Simulation summary

1. Cs2MnVSe4(001) surface (space group P4222): r²SCAN+rVV10 ionization energy 1.85 eV
2. Ta4NiH5 (space group I-4m2): r²SCAN formation energy -0.12 eV/atom
3. PtCu2P2 (space group P-1): r²SCAN+rVV10 volume 14.1 Å³/atom
4. Eu2Y2Se5 (space group Pbam): r²SCAN volume 28.1 Å³/atom
5. Ti3Mo2C3N2 (space group P63/mmc): r²SCAN energy above competing phases 2 meV/atom
6. L10 CrPt(101) surface: r²SCAN surface energy 2.07 J/m2
7. cubic perovskite lanthanum cobaltite: r²SCAN mass that the first step gives off as O2 9.8 %
8. KNbAs2 (space group C2/c): r²SCAN formation energy -0.39 eV/atom
9. Rb2KI2 (space group P4/nmm): rev-vdW-DF2 density 2.80 g/cm³, energy above competing phases 32 meV/atom, states at Fermi level 0.23 per eV per atom
10. Hg4SiO4 (space group I41/a): r²SCAN+rVV10 net magnetic moment 0.00 μB/atom
11. MnCoRhSb (space group F-43m): r²SCAN formation energy -0.33 eV/atom
12. nickel(II) sulfate (NiSO4) (space group Cmcm), (011) slab: r²SCAN+U surface energy 0.66 J/m2